| formula | symmetry | theory | DOS within ~0.2 eV of EF [states/eV per atom] |
|---|---|---|---|
| V4GaPb | P4/mmm, no. 123 | v2-sregTM | 0.646 |